{"formula": "a-NbYO4 gate dielectric on GaN", "xc": "dielectric-dependent PBE0", "remark": "a learned potential made the glass", "calculated insulator gap [eV]": 5.45}
{"formula": "TaAs (001) with a Mo2N (001) overlayer", "xc": "r2SCAN+rVV10", "shortest distance across [Å]": 2.21, "contact potential [eV]": -0.754}
{"formula": "Pnma LaGaO3(110) on Cmc21 Si2N2O(100)", "xc": "r2SCAN+rVV10 with HSE06 band edges", "valence offset (film less substrate) [eV]": 0.281, "conduction offset (film less substrate) [eV]": -0.865}
{"formula": "Pbam Y4C5(100) on Ibam SiSe2(110)", "xc": "r2SCAN+rVV10 with HSE06 band edges", "remark": "this method failed a lab check: a barrier's change between two metals on one substrate", "electron barrier [eV]": 1.44, "hole barrier [eV]": 1.22}